collision-limit rate theory on ωB97M-V//ωB97X-D3(BJ) gives the protonolysis reaction Sn(CH3O)Cl(g) + CH3OH(g) → Sn(CH3O)2(g) + HCl(g) (remark: this method missed its lab check on rates; no saddle was found, and the real rate may be far lower) a common logarithm of an upper bound on the second-order rate coefficient in cm³ molecule⁻¹ s⁻¹ at 100 °C in the infinite-pressure limit of -19.6, a common logarithm of an upper bound on the second-order rate coefficient in cm³ molecule⁻¹ s⁻¹ at 200 °C in the infinite-pressure limit of -17.7, a common logarithm of an upper bound on the second-order rate coefficient in cm³ molecule⁻¹ s⁻¹ at 300 °C in the infinite-pressure limit of -16.3 and a common logarithm of an upper bound on the second-order rate coefficient in cm³ molecule⁻¹ s⁻¹ at 400 °C in the infinite-pressure limit of -15.4.
collision-limit rate theory on PBE0-D3(BJ)//ωB97X-D3(BJ) gives the protonolysis reaction Pt(NH2)Cl(CO)2(g) + NH3(g) → Pt(NH2)2(CO)2(g) + HCl(g) (remark: the same calculation in ωB97M-V missed its lab check on rates; no saddle was found, and the real rate may be far lower) a common logarithm of an upper bound on the second-order rate coefficient in cm³ molecule⁻¹ s⁻¹ at 100 °C in the infinite-pressure limit of -22.7, a common logarithm of an upper bound on the second-order rate coefficient in cm³ molecule⁻¹ s⁻¹ at 200 °C in the infinite-pressure limit of -19.9, a common logarithm of an upper bound on the second-order rate coefficient in cm³ molecule⁻¹ s⁻¹ at 300 °C in the infinite-pressure limit of -18.1 and a common logarithm of an upper bound on the second-order rate coefficient in cm³ molecule⁻¹ s⁻¹ at 400 °C in the infinite-pressure limit of -16.8.
collision-limit rate theory on r2SCAN-D4//ωB97X-D3(BJ) gives the metathesis reaction ZrHCl3 + BH3 → ZrH2Cl2 + BH2Cl in the gas phase (remark: not checked against measurements; no saddle was found, and the real rate may be far lower; the pair may be trapped as a complex) a common logarithm of an upper bound on the second-order rate coefficient in cm³ molecule⁻¹ s⁻¹ at 100 °C in the infinite-pressure limit of -24.6, a common logarithm of an upper bound on the second-order rate coefficient in cm³ molecule⁻¹ s⁻¹ at 200 °C in the infinite-pressure limit of -21.1, a common logarithm of an upper bound on the second-order rate coefficient in cm³ molecule⁻¹ s⁻¹ at 300 °C in the infinite-pressure limit of -18.8 and a common logarithm of an upper bound on the second-order rate coefficient in cm³ molecule⁻¹ s⁻¹ at 400 °C in the infinite-pressure limit of -17.2.
collision-limit rate theory on PW6B95-D3(BJ)//ωB97X-D3(BJ) predicts that the metathesis reaction VOCl3 + AlI3 → VOCl2I + AlClI2 in the gas phase (remark: not checked against measurements; no saddle was found, and the real rate may be far lower) has a common logarithm of an upper bound on the second-order rate coefficient in cm³ molecule⁻¹ s⁻¹ at 100 °C in the infinite-pressure limit of -9.7, a common logarithm of an upper bound on the second-order rate coefficient in cm³ molecule⁻¹ s⁻¹ at 200 °C in the infinite-pressure limit of -9.7, a common logarithm of an upper bound on the second-order rate coefficient in cm³ molecule⁻¹ s⁻¹ at 300 °C in the infinite-pressure limit of -9.6 and a common logarithm of an upper bound on the second-order rate coefficient in cm³ molecule⁻¹ s⁻¹ at 400 °C in the infinite-pressure limit of -9.6.
collision-limit rate theory on ωB97M-V//ωB97X-D3(BJ) predicts that the protonolysis reaction Al(CH3)2Cl(g) + CH3CH2OH(g) → Al(CH3CH2O)(CH3)2(g) + HCl(g) (remark: this method missed its lab check on rates; no saddle was found, and the real rate may be far lower) has a common logarithm of an upper bound on the second-order rate coefficient in cm³ molecule⁻¹ s⁻¹ at 100 °C in the infinite-pressure limit of -14.2, a common logarithm of an upper bound on the second-order rate coefficient in cm³ molecule⁻¹ s⁻¹ at 200 °C in the infinite-pressure limit of -13.4, a common logarithm of an upper bound on the second-order rate coefficient in cm³ molecule⁻¹ s⁻¹ at 300 °C in the infinite-pressure limit of -12.8 and a common logarithm of an upper bound on the second-order rate coefficient in cm³ molecule⁻¹ s⁻¹ at 400 °C in the infinite-pressure limit of -12.5.
collision-limit rate theory on CCSD(T)//ωB97X-D3(BJ) gives the metathesis reaction NiHCl + AlH3 → NiH2 + AlH2Cl in the gas phase (remark: not checked against measurements; no saddle was found, and the real rate may be far lower; a large T1 diagnostic; a ground state's spin is unsure; the pair may be trapped as a complex) a common logarithm of an upper bound on the second-order rate coefficient in cm³ molecule⁻¹ s⁻¹ at 100 °C in the infinite-pressure limit of -9.4, a common logarithm of an upper bound on the second-order rate coefficient in cm³ molecule⁻¹ s⁻¹ at 200 °C in the infinite-pressure limit of -9.3, a common logarithm of an upper bound on the second-order rate coefficient in cm³ molecule⁻¹ s⁻¹ at 300 °C in the infinite-pressure limit of -9.3 and a common logarithm of an upper bound on the second-order rate coefficient in cm³ molecule⁻¹ s⁻¹ at 400 °C in the infinite-pressure limit of -9.3.
collision theory for hard spheres 5 Å across gives the gas-phase abstraction Ir(MeCp)(chd) + F → Ir(cyclo[C(CH2)CHCHCHCH])(chd) + HF (chd: 1,3-cyclohexadiene) (remark: not checked against measurements; no saddle was found, and the real rate may be far lower) a common logarithm of an upper bound on the second-order rate coefficient in cm³ molecule⁻¹ s⁻¹ at 100 °C in the infinite-pressure limit of -9.3, a common logarithm of an upper bound on the second-order rate coefficient in cm³ molecule⁻¹ s⁻¹ at 200 °C in the infinite-pressure limit of -9.2, a common logarithm of an upper bound on the second-order rate coefficient in cm³ molecule⁻¹ s⁻¹ at 300 °C in the infinite-pressure limit of -9.2 and a common logarithm of an upper bound on the second-order rate coefficient in cm³ molecule⁻¹ s⁻¹ at 400 °C in the infinite-pressure limit of -9.2.
collision-limit rate theory on r2SCAN-D4//ωB97X-D3(BJ) predicts that the protonolysis reaction ScCl3(g) + CH3CH2OH(g) → Sc(CH3CH2O)Cl2(g) + HCl(g) (remark: the same calculation in ωB97M-V missed its lab check on rates; no saddle was found, and the real rate may be far lower; the pair may be trapped as a complex) has a common logarithm of an upper bound on the second-order rate coefficient in cm³ molecule⁻¹ s⁻¹ at 100 °C in the infinite-pressure limit of -10.7, a common logarithm of an upper bound on the second-order rate coefficient in cm³ molecule⁻¹ s⁻¹ at 200 °C in the infinite-pressure limit of -10.5, a common logarithm of an upper bound on the second-order rate coefficient in cm³ molecule⁻¹ s⁻¹ at 300 °C in the infinite-pressure limit of -10.3 and a common logarithm of an upper bound on the second-order rate coefficient in cm³ molecule⁻¹ s⁻¹ at 400 °C in the infinite-pressure limit of -10.2.
collision-limit rate theory on PW6B95-D3(BJ)//ωB97X-D3(BJ) predicts that the protonolysis reaction Al(NH2)F2(g) + NH3(g) → Al(NH2)2F(g) + HF(g) (remark: the same calculation in ωB97M-V missed its lab check on rates; no saddle was found, and the real rate may be far lower; the pair may be trapped as a complex) has a common logarithm of an upper bound on the second-order rate coefficient in cm³ molecule⁻¹ s⁻¹ at 100 °C in the infinite-pressure limit of -22.3, a common logarithm of an upper bound on the second-order rate coefficient in cm³ molecule⁻¹ s⁻¹ at 200 °C in the infinite-pressure limit of -19.5, a common logarithm of an upper bound on the second-order rate coefficient in cm³ molecule⁻¹ s⁻¹ at 300 °C in the infinite-pressure limit of -17.6 and a common logarithm of an upper bound on the second-order rate coefficient in cm³ molecule⁻¹ s⁻¹ at 400 °C in the infinite-pressure limit of -16.3.
collision-limit rate theory on PW6B95-D3(BJ)//ωB97X-D3(BJ) gives the gas-phase ligand exchange HfH2F2 + BH3 → HfH3F + BH2F (remark: not checked against measurements; no saddle was found, and the real rate may be far lower; the pair may be trapped as a complex) a common logarithm of an upper bound on the second-order rate coefficient in cm³ molecule⁻¹ s⁻¹ at 100 °C in the infinite-pressure limit of -21.5, a common logarithm of an upper bound on the second-order rate coefficient in cm³ molecule⁻¹ s⁻¹ at 200 °C in the infinite-pressure limit of -18.8, a common logarithm of an upper bound on the second-order rate coefficient in cm³ molecule⁻¹ s⁻¹ at 300 °C in the infinite-pressure limit of -17.1 and a common logarithm of an upper bound on the second-order rate coefficient in cm³ molecule⁻¹ s⁻¹ at 400 °C in the infinite-pressure limit of -15.8.
collision-limit rate theory on PBE0-D3(BJ)//ωB97X-D3(BJ) predicts that the metathesis reaction Sc(C2H5)2Cl + Zn(C2H5)2 → Sc(C2H5)3 + Zn(C2H5)Cl in the gas phase (remark: not checked against measurements; no saddle was found, and the real rate may be far lower) has a common logarithm of an upper bound on the second-order rate coefficient in cm³ molecule⁻¹ s⁻¹ at 100 °C in the infinite-pressure limit of -20.4, a common logarithm of an upper bound on the second-order rate coefficient in cm³ molecule⁻¹ s⁻¹ at 200 °C in the infinite-pressure limit of -18.0, a common logarithm of an upper bound on the second-order rate coefficient in cm³ molecule⁻¹ s⁻¹ at 300 °C in the infinite-pressure limit of -16.4 and a common logarithm of an upper bound on the second-order rate coefficient in cm³ molecule⁻¹ s⁻¹ at 400 °C in the infinite-pressure limit of -15.3.
collision-limit rate theory on PBE0-D3(BJ)//ωB97X-D3(BJ) gives the metathesis reaction Ga(C2H5)2(CH3) + Al(CH3)3 → Ga(C2H5)(CH3)2 + Al(C2H5)(CH3)2 in the gas phase (remark: not checked against measurements; no saddle was found, and the real rate may be far lower) a common logarithm of an upper bound on the second-order rate coefficient in cm³ molecule⁻¹ s⁻¹ at 100 °C in the infinite-pressure limit of -9.6, a common logarithm of an upper bound on the second-order rate coefficient in cm³ molecule⁻¹ s⁻¹ at 200 °C in the infinite-pressure limit of -9.5, a common logarithm of an upper bound on the second-order rate coefficient in cm³ molecule⁻¹ s⁻¹ at 300 °C in the infinite-pressure limit of -9.5 and a common logarithm of an upper bound on the second-order rate coefficient in cm³ molecule⁻¹ s⁻¹ at 400 °C in the infinite-pressure limit of -9.4.
collision theory for hard spheres 5 Å across gives the gas-phase abstraction Pt(CH3)2(cod) + F → Pt(CH2)(CH3)(cod) + HF (cod: 1,5-cyclooctadiene) (remark: not checked against measurements; no saddle was found, and the real rate may be far lower) a common logarithm of an upper bound on the second-order rate coefficient in cm³ molecule⁻¹ s⁻¹ at 100 °C in the infinite-pressure limit of -9.3, a common logarithm of an upper bound on the second-order rate coefficient in cm³ molecule⁻¹ s⁻¹ at 200 °C in the infinite-pressure limit of -9.2, a common logarithm of an upper bound on the second-order rate coefficient in cm³ molecule⁻¹ s⁻¹ at 300 °C in the infinite-pressure limit of -9.2 and a common logarithm of an upper bound on the second-order rate coefficient in cm³ molecule⁻¹ s⁻¹ at 400 °C in the infinite-pressure limit of -9.2.
collision-limit rate theory on PW6B95-D3(BJ)//ωB97X-D3(BJ) gives the metathesis reaction CuI + SiH2Cl2 → CuH + SiHCl2I in the gas phase (remark: not checked against measurements; no saddle was found, and the real rate may be far lower; a second search found a slower path, over a saddle) a common logarithm of an upper bound on the second-order rate coefficient in cm³ molecule⁻¹ s⁻¹ at 100 °C in the infinite-pressure limit of -22.1, a common logarithm of an upper bound on the second-order rate coefficient in cm³ molecule⁻¹ s⁻¹ at 200 °C in the infinite-pressure limit of -19.4, a common logarithm of an upper bound on the second-order rate coefficient in cm³ molecule⁻¹ s⁻¹ at 300 °C in the infinite-pressure limit of -17.7 and a common logarithm of an upper bound on the second-order rate coefficient in cm³ molecule⁻¹ s⁻¹ at 400 °C in the infinite-pressure limit of -16.4.
collision-limit rate theory on PBE0-D3(BJ)//ωB97X-D3(BJ) gives the metathesis reaction Ta(CH3)2I3 + Al(CH3)3 → Ta(CH3)3I2 + Al(CH3)2I in the gas phase (remark: not checked against measurements; no saddle was found, and the real rate may be far lower; one step's saddle wasn't found in DFT) a common logarithm of an upper bound on the second-order rate coefficient in cm³ molecule⁻¹ s⁻¹ at 100 °C in the infinite-pressure limit of -9.6, a common logarithm of an upper bound on the second-order rate coefficient in cm³ molecule⁻¹ s⁻¹ at 200 °C in the infinite-pressure limit of -9.5, a common logarithm of an upper bound on the second-order rate coefficient in cm³ molecule⁻¹ s⁻¹ at 300 °C in the infinite-pressure limit of -9.5 and a common logarithm of an upper bound on the second-order rate coefficient in cm³ molecule⁻¹ s⁻¹ at 400 °C in the infinite-pressure limit of -9.4.
collision-limit rate theory on ωB97M-V//ωB97X-D3(BJ) gives the gas-phase ligand exchange TaH3Br2 + AlH3 → TaH4Br + AlH2Br (remark: not checked against measurements; no saddle was found, and the real rate may be far lower; the pair may be trapped as a complex) a common logarithm of an upper bound on the second-order rate coefficient in cm³ molecule⁻¹ s⁻¹ at 100 °C in the infinite-pressure limit of -13.9, a common logarithm of an upper bound on the second-order rate coefficient in cm³ molecule⁻¹ s⁻¹ at 200 °C in the infinite-pressure limit of -12.7, a common logarithm of an upper bound on the second-order rate coefficient in cm³ molecule⁻¹ s⁻¹ at 300 °C in the infinite-pressure limit of -11.9 and a common logarithm of an upper bound on the second-order rate coefficient in cm³ molecule⁻¹ s⁻¹ at 400 °C in the infinite-pressure limit of -11.3.
collision-limit rate theory on ωB97M-V//ωB97X-D3(BJ) gives the gas-phase ligand exchange Sc(N(CH3)2)3 + Al(CH3)3 → Sc(N(CH3)2)2(CH3) + Al(N(CH3)2)(CH3)2 (remark: not checked against measurements; no saddle was found, and the real rate may be far lower; the pair may be trapped as a complex) a common logarithm of an upper bound on the second-order rate coefficient in cm³ molecule⁻¹ s⁻¹ at 100 °C in the infinite-pressure limit of -11.0, a common logarithm of an upper bound on the second-order rate coefficient in cm³ molecule⁻¹ s⁻¹ at 200 °C in the infinite-pressure limit of -10.6, a common logarithm of an upper bound on the second-order rate coefficient in cm³ molecule⁻¹ s⁻¹ at 300 °C in the infinite-pressure limit of -10.2 and a common logarithm of an upper bound on the second-order rate coefficient in cm³ molecule⁻¹ s⁻¹ at 400 °C in the infinite-pressure limit of -10.0.
collision-limit rate theory on PW6B95-D3(BJ)//ωB97X-D3(BJ) gives the gas-phase protolysis InCl3 + H2O2 → In(OOH)Cl2 + HCl (remark: the same calculation in ωB97M-V missed its lab check on rates; no saddle was found, and the real rate may be far lower) a common logarithm of an upper bound on the second-order rate coefficient in cm³ molecule⁻¹ s⁻¹ at 100 °C in the infinite-pressure limit of -21.1, a common logarithm of an upper bound on the second-order rate coefficient in cm³ molecule⁻¹ s⁻¹ at 200 °C in the infinite-pressure limit of -18.6, a common logarithm of an upper bound on the second-order rate coefficient in cm³ molecule⁻¹ s⁻¹ at 300 °C in the infinite-pressure limit of -17.0 and a common logarithm of an upper bound on the second-order rate coefficient in cm³ molecule⁻¹ s⁻¹ at 400 °C in the infinite-pressure limit of -15.8.
collision-limit rate theory on PBE0-D3(BJ)//ωB97X-D3(BJ) gives the gas-phase protolysis TaF5 + CH3SH → Ta(CH3S)F4 + HF (remark: the same calculation in ωB97M-V missed its lab check on rates; no saddle was found, and the real rate may be far lower) a common logarithm of an upper bound on the second-order rate coefficient in cm³ molecule⁻¹ s⁻¹ at 100 °C in the infinite-pressure limit of -17.8, a common logarithm of an upper bound on the second-order rate coefficient in cm³ molecule⁻¹ s⁻¹ at 200 °C in the infinite-pressure limit of -16.1, a common logarithm of an upper bound on the second-order rate coefficient in cm³ molecule⁻¹ s⁻¹ at 300 °C in the infinite-pressure limit of -15.0 and a common logarithm of an upper bound on the second-order rate coefficient in cm³ molecule⁻¹ s⁻¹ at 400 °C in the infinite-pressure limit of -14.2.
collision-limit rate theory on ωB97M-V//ωB97X-D3(BJ) predicts that the gas-phase ligand exchange Hf(N(CH3)2)4 + Zn(C2H5)2 → Hf(N(CH3)2)3(C2H5) + Zn(N(CH3)2)(C2H5) (remark: not checked against measurements; no saddle was found, and the real rate may be far lower) has a common logarithm of an upper bound on the second-order rate coefficient in cm³ molecule⁻¹ s⁻¹ at 100 °C in the infinite-pressure limit of -18.8, a common logarithm of an upper bound on the second-order rate coefficient in cm³ molecule⁻¹ s⁻¹ at 200 °C in the infinite-pressure limit of -16.7, a common logarithm of an upper bound on the second-order rate coefficient in cm³ molecule⁻¹ s⁻¹ at 300 °C in the infinite-pressure limit of -15.2 and a common logarithm of an upper bound on the second-order rate coefficient in cm³ molecule⁻¹ s⁻¹ at 400 °C in the infinite-pressure limit of -14.2.
collision theory for hard spheres 5 Å across gives the gas-phase ligand exchange Hf(N(CH3)2)4 + AlI3 → Hf(N(CH3)2)3I + Al(N(CH3)2)I2 (remark: not checked against measurements; no saddle was found, and the real rate may be far lower; the pair may be trapped as a complex) a common logarithm of an upper bound on the second-order rate coefficient in cm³ molecule⁻¹ s⁻¹ at 100 °C in the infinite-pressure limit of -9.8, a common logarithm of an upper bound on the second-order rate coefficient in cm³ molecule⁻¹ s⁻¹ at 200 °C in the infinite-pressure limit of -9.7, a common logarithm of an upper bound on the second-order rate coefficient in cm³ molecule⁻¹ s⁻¹ at 300 °C in the infinite-pressure limit of -9.7 and a common logarithm of an upper bound on the second-order rate coefficient in cm³ molecule⁻¹ s⁻¹ at 400 °C in the infinite-pressure limit of -9.7.
collision-limit rate theory on r2SCAN-D4//ωB97X-D3(BJ) gives the protonolysis reaction HfF4(g) + CH3SH(g) → Hf(CH3S)F3(g) + HF(g) (remark: the same calculation in ωB97M-V missed its lab check on rates; no saddle was found, and the real rate may be far lower) a common logarithm of an upper bound on the second-order rate coefficient in cm³ molecule⁻¹ s⁻¹ at 100 °C in the infinite-pressure limit of -23.0, a common logarithm of an upper bound on the second-order rate coefficient in cm³ molecule⁻¹ s⁻¹ at 200 °C in the infinite-pressure limit of -20.2, a common logarithm of an upper bound on the second-order rate coefficient in cm³ molecule⁻¹ s⁻¹ at 300 °C in the infinite-pressure limit of -18.3 and a common logarithm of an upper bound on the second-order rate coefficient in cm³ molecule⁻¹ s⁻¹ at 400 °C in the infinite-pressure limit of -17.0.
collision-limit rate theory on PW6B95-D3(BJ)//ωB97X-D3(BJ) gives the protonolysis reaction Ru(NH2)2Cl2(g) + NH3(g) → Ru(NH2)3Cl(g) + HCl(g) (remark: the same calculation in ωB97M-V missed its lab check on rates; no saddle was found, and the real rate may be far lower; the pair may be trapped as a complex) a common logarithm of an upper bound on the second-order rate coefficient in cm³ molecule⁻¹ s⁻¹ at 100 °C in the infinite-pressure limit of -16.9, a common logarithm of an upper bound on the second-order rate coefficient in cm³ molecule⁻¹ s⁻¹ at 200 °C in the infinite-pressure limit of -15.4, a common logarithm of an upper bound on the second-order rate coefficient in cm³ molecule⁻¹ s⁻¹ at 300 °C in the infinite-pressure limit of -14.3 and a common logarithm of an upper bound on the second-order rate coefficient in cm³ molecule⁻¹ s⁻¹ at 400 °C in the infinite-pressure limit of -13.6.
collision-limit rate theory on PBE0-D3(BJ)//ωB97X-D3(BJ) predicts that the gas-phase abstraction Si(CH3)3(N(CH3)2) + Br → Si(CH2)(CH3)2(N(CH3)2) + HBr (remark: no saddle was found, and the real rate may be far lower) has a common logarithm of an upper bound on the second-order rate coefficient in cm³ molecule⁻¹ s⁻¹ at 100 °C in the infinite-pressure limit of -15.2, a common logarithm of an upper bound on the second-order rate coefficient in cm³ molecule⁻¹ s⁻¹ at 200 °C in the infinite-pressure limit of -13.6, a common logarithm of an upper bound on the second-order rate coefficient in cm³ molecule⁻¹ s⁻¹ at 300 °C in the infinite-pressure limit of -12.6 and a common logarithm of an upper bound on the second-order rate coefficient in cm³ molecule⁻¹ s⁻¹ at 400 °C in the infinite-pressure limit of -11.8.
collision-limit rate theory on CCSD(T)//ωB97X-D3(BJ) gives CuI(g) + (CH3)2NNH2(g) → Cu(CH3N(CH3)NH)(g) + HI(g) (remark: the same calculation in ωB97M-V missed its lab check on rates; no saddle was found, and the real rate may be far lower; the pair may be trapped as a complex) a common logarithm of an upper bound on the second-order rate coefficient in cm³ molecule⁻¹ s⁻¹ at 100 °C in the infinite-pressure limit of -30.6, a common logarithm of an upper bound on the second-order rate coefficient in cm³ molecule⁻¹ s⁻¹ at 200 °C in the infinite-pressure limit of -26.2, a common logarithm of an upper bound on the second-order rate coefficient in cm³ molecule⁻¹ s⁻¹ at 300 °C in the infinite-pressure limit of -23.3 and a common logarithm of an upper bound on the second-order rate coefficient in cm³ molecule⁻¹ s⁻¹ at 400 °C in the infinite-pressure limit of -21.3.
collision-limit rate theory on PW6B95-D3(BJ)//ωB97X-D3(BJ) gives the protonolysis reaction Zr(OH)2F2(g) + H2O(g) → Zr(OH)3F(g) + HF(g) (remark: the same calculation in ωB97M-V missed its lab check on rates; no saddle was found, and the real rate may be far lower) a common logarithm of an upper bound on the second-order rate coefficient in cm³ molecule⁻¹ s⁻¹ at 100 °C in the infinite-pressure limit of -16.3, a common logarithm of an upper bound on the second-order rate coefficient in cm³ molecule⁻¹ s⁻¹ at 200 °C in the infinite-pressure limit of -14.7, a common logarithm of an upper bound on the second-order rate coefficient in cm³ molecule⁻¹ s⁻¹ at 300 °C in the infinite-pressure limit of -13.7 and a common logarithm of an upper bound on the second-order rate coefficient in cm³ molecule⁻¹ s⁻¹ at 400 °C in the infinite-pressure limit of -12.9.
collision-limit rate theory on CCSD(T)//ωB97X-D3(BJ) gives the protonolysis reaction ScBr3(g) + PH3(g) → Sc(PH2)Br2(g) + HBr(g) (remark: the same calculation in ωB97M-V missed its lab check on rates; no saddle was found, and the real rate may be far lower) a common logarithm of an upper bound on the second-order rate coefficient in cm³ molecule⁻¹ s⁻¹ at 100 °C in the infinite-pressure limit of -30.6, a common logarithm of an upper bound on the second-order rate coefficient in cm³ molecule⁻¹ s⁻¹ at 200 °C in the infinite-pressure limit of -25.9, a common logarithm of an upper bound on the second-order rate coefficient in cm³ molecule⁻¹ s⁻¹ at 300 °C in the infinite-pressure limit of -22.7 and a common logarithm of an upper bound on the second-order rate coefficient in cm³ molecule⁻¹ s⁻¹ at 400 °C in the infinite-pressure limit of -20.5.
collision-limit rate theory on PW6B95-D3(BJ)//ωB97X-D3(BJ) predicts that the gas-phase protolysis Co(acac)2 + (CH3)2NNH2 → Co(CH3N(CH3)NH)(acac) + Hacac (Hacac: acetylacetone (enol), acac: acetylacetonate) (remark: the same calculation in ωB97M-V missed its lab check on rates; no saddle was found, and the real rate may be far lower; a ground state's spin is unsure) has a common logarithm of an upper bound on the second-order rate coefficient in cm³ molecule⁻¹ s⁻¹ at 100 °C in the infinite-pressure limit of -26.6, a common logarithm of an upper bound on the second-order rate coefficient in cm³ molecule⁻¹ s⁻¹ at 200 °C in the infinite-pressure limit of -22.7, a common logarithm of an upper bound on the second-order rate coefficient in cm³ molecule⁻¹ s⁻¹ at 300 °C in the infinite-pressure limit of -20.1 and a common logarithm of an upper bound on the second-order rate coefficient in cm³ molecule⁻¹ s⁻¹ at 400 °C in the infinite-pressure limit of -18.2.
collision-limit rate theory on PBE0-D3(BJ)//ωB97X-D3(BJ) predicts that the protonolysis reaction ScBrF2(g) + HF(g) → ScF3(g) + HBr(g) (remark: the same calculation in ωB97M-V missed its lab check on rates; no saddle was found, and the real rate may be far lower) has a common logarithm of an upper bound on the second-order rate coefficient in cm³ molecule⁻¹ s⁻¹ at 100 °C in the infinite-pressure limit of -9.3, a common logarithm of an upper bound on the second-order rate coefficient in cm³ molecule⁻¹ s⁻¹ at 200 °C in the infinite-pressure limit of -9.3, a common logarithm of an upper bound on the second-order rate coefficient in cm³ molecule⁻¹ s⁻¹ at 300 °C in the infinite-pressure limit of -9.3 and a common logarithm of an upper bound on the second-order rate coefficient in cm³ molecule⁻¹ s⁻¹ at 400 °C in the infinite-pressure limit of -9.3.
collision-limit rate theory on CCSD(T)//ωB97X-D3(BJ) predicts that the protonolysis reaction RhCl(PF3)2(g) + H2O2(g) → Rh(OOH)(PF3)2(g) + HCl(g) (remark: the same calculation in ωB97M-V missed its lab check on rates; no saddle was found, and the real rate may be far lower) has a common logarithm of an upper bound on the second-order rate coefficient in cm³ molecule⁻¹ s⁻¹ at 100 °C in the infinite-pressure limit of -13.3, a common logarithm of an upper bound on the second-order rate coefficient in cm³ molecule⁻¹ s⁻¹ at 200 °C in the infinite-pressure limit of -12.7, a common logarithm of an upper bound on the second-order rate coefficient in cm³ molecule⁻¹ s⁻¹ at 300 °C in the infinite-pressure limit of -12.3 and a common logarithm of an upper bound on the second-order rate coefficient in cm³ molecule⁻¹ s⁻¹ at 400 °C in the infinite-pressure limit of -12.0.
collision theory for hard spheres 5 Å across predicts that the metathesis reaction InHCl2 + AlH3 → InH2Cl + AlH2Cl in the gas phase (remark: not checked against measurements; no saddle was found, and the real rate may be far lower; the pair may be trapped as a complex) has a common logarithm of an upper bound on the second-order rate coefficient in cm³ molecule⁻¹ s⁻¹ at 100 °C in the infinite-pressure limit of -9.4, a common logarithm of an upper bound on the second-order rate coefficient in cm³ molecule⁻¹ s⁻¹ at 200 °C in the infinite-pressure limit of -9.3, a common logarithm of an upper bound on the second-order rate coefficient in cm³ molecule⁻¹ s⁻¹ at 300 °C in the infinite-pressure limit of -9.3 and a common logarithm of an upper bound on the second-order rate coefficient in cm³ molecule⁻¹ s⁻¹ at 400 °C in the infinite-pressure limit of -9.2.
collision-limit rate theory on CCSD(T)//ωB97X-D3(BJ) gives the metathesis reaction ScBr3 + GeH4 → ScHBr2 + GeH3Br in the gas phase (remark: not checked against measurements; no saddle was found, and the real rate may be far lower) a common logarithm of an upper bound on the second-order rate coefficient in cm³ molecule⁻¹ s⁻¹ at 100 °C in the infinite-pressure limit of -29.9, a common logarithm of an upper bound on the second-order rate coefficient in cm³ molecule⁻¹ s⁻¹ at 200 °C in the infinite-pressure limit of -25.1, a common logarithm of an upper bound on the second-order rate coefficient in cm³ molecule⁻¹ s⁻¹ at 300 °C in the infinite-pressure limit of -22.0 and a common logarithm of an upper bound on the second-order rate coefficient in cm³ molecule⁻¹ s⁻¹ at 400 °C in the infinite-pressure limit of -19.8.